First-principles data

r2SCAN meta-GGA predicts that a (111)-oriented CaCd$_{3}$ surface in No. 221 (13.2 Å thick film) has a theoretical energy gap of 0.0 eV. RPBE gives ordered Si$_{0.5}$Sn$_{0.5}$ in No. 51 a density of electronic states g(E) within roughly 0.4 eV on either side of the Fermi level of 0.100 states/eV per atom. DFT (PBEsol) gives a (100)-oriented AuCuAl$_{2}$ surface in No. 11 (18.6 Å thick film) an average nearest-neighbor distance ⟨d$_{NN}$⟩ of 2.506 Å, a slab thickness between the outermost nuclei of 17.04 Å and a smallest interatomic separation of 2.437 Å. DFT (PBEsol) gives a (110)-oriented ordered Sc$_{0.75}$In$_{0.25}$N surface in No. 123 (6.8 Å thick film) an E$_{vac}$ − E$_{VBM}$ of 4.0 eV.